First-principles data

Crystal, Space group, Method, Remark, Formation energy per atom [eV/atom]
Na2LiAs, P63/mmc, WC, doubtful: it includes the strain energy of another functional's geometry, -0.51